DFT results

Task: estimate the DD-r2SCAN result for Re on Hf's site in monoclinic HfO2 (P21/c) (net spin 0 μB at charge -3 and 1 μB at charge -4, in a metastable form at charge -3) (remark: one charge is never the lowest (negative U); a lower electronic state was found; such values missed their lab check).
Answer: vertical transition energy for radiative electron capture, initial charge state -3 0.81 eV and E$_{opt}$ (vertical), electron photoionization to the conduction band from charge -4 2.91 eV